First-principles data

We ran an optimally tuned hybrid (PBE-based, with a spin-orbit correction) on alpha-NaFeO2-type SrHfN2 (R-3m, rhombohedral) and found that its calculated difference between the minimum direct gap and the fundamental gap with the optimally tuned hybrid functional is 0.61 eV. When LiAl(CN2)2 (Pbcn, orthorhombic) is calculated with an optimally tuned hybrid (PBE-based), the calculated difference between the minimum direct gap and the fundamental gap with the optimally tuned hybrid functional is 0.02 eV, the tuned fraction of short-range exact exchange is 35.3 % and the Wannier function spread (tuning orbital) is 3.23 Å². We ran an optimally tuned hybrid (PBE-based) on Na2(ClO4)2·H2O (C2/c, monoclinic) and found that its calculated difference between the minimum direct gap and the fundamental gap with the optimally tuned hybrid functional is 0.34 eV, its tuned fraction of short-range exact exchange is 47.5 % and its Wannier function spread (tuning orbital) is 2.67 Å². We ran an optimally tuned hybrid (PBE-based, with a spin-orbit correction) on Hf2As4O13F2 (C2, monoclinic) and found that its calculated difference between the minimum direct gap and the fundamental gap with the optimally tuned hybrid functional is 0.00 eV. We ran an optimally tuned hybrid (PBE-based, with a spin-orbit correction) on AlHTe (Pmn21) and found that its calculated difference between the minimum direct gap and the fundamental gap with the optimally tuned hybrid functional is 0.04 eV. When KZnBe3F9 (P-6c2, hexagonal) is calculated with an optimally tuned hybrid (PBE-based, with a spin-orbit correction), the calculated difference between the minimum direct gap and the fundamental gap with the optimally tuned hybrid functional is 0.03 eV. We ran an optimally tuned hybrid (PBE-based, with a spin-orbit correction) on RbSbTe2 (R-3m, rhombohedral) and found that its calculated difference between the minimum direct gap and the fundamental gap with the optimally tuned hybrid functional is 0.40 eV. When CaO2 (calcium peroxide) (C2/c, monoclinic) is calculated with an optimally tuned hybrid (PBE-based), the calculated difference between the minimum direct gap and the fundamental gap with the optimally tuned hybrid functional is 0.70 eV, the tuned fraction of short-range exact exchange is 38.3 % and the Wannier function spread (tuning orbital) is 1.75 Å². We ran an optimally tuned hybrid (PBE-based, with a spin-orbit correction) on Cs2PtAs2 (Cmcm) and found that its calculated difference between the minimum direct gap and the fundamental gap with the optimally tuned hybrid functional is 0.16 eV. We ran an optimally tuned hybrid (PBE-based) on AlCl2F (Immm, orthorhombic) and found that its calculated difference between the minimum direct gap and the fundamental gap with the optimally tuned hybrid functional is 0.08 eV, its tuned fraction of short-range exact exchange is 47.1 % and its Wannier function spread (tuning orbital) is 1.41 Å². We ran an optimally tuned hybrid (PBE-based, with a spin-orbit correction) on Rb2Te2 (P2/m, monoclinic) and found that its calculated difference between the minimum direct gap and the fundamental gap with the optimally tuned hybrid functional is 0.07 eV. When RbAgS (P-6m2, hexagonal) is calculated with an optimally tuned hybrid (PBE-based, with a spin-orbit correction), the calculated difference between the minimum direct gap and the fundamental gap with the optimally tuned hybrid functional is 0.12 eV.